Crystal, Space group, Case, Method, Result
TiNbMn₃Al, P6₃mc, "double counting: fixed, bands: r2scan, kelvin: 600", "r2SCAN+DMFT at 600 K with a fixed double counting, paramagnetic", paramagnetic DMFT band gap 0.0 eV; maximum persistent local magnetic moment along one axis in the paramagnetic state (DMFT) 0.72 Bohr magnetons; max. local √⟨m_z²⟩ (DMFT) 2.14 Bohr magnetons
Co3Ga2, I4/mmm, "double counting: fixed, bands: pbesol, kelvin: 600", "PBEsol+DMFT at 600 K with a fixed double counting, paramagnetic", paramagnetic DMFT band gap 0.0 eV; effective mass enhancement from dynamical mean-field theory 2.40; electronic specific heat coefficient γ per formula unit from dynamical mean-field theory 52.3 mJ/(mol K²); maximum persistent local magnetic moment along one axis in the paramagnetic state (DMFT) 0.75 Bohr magnetons; max. local √⟨m_z²⟩ (DMFT) 1.55 Bohr magnetons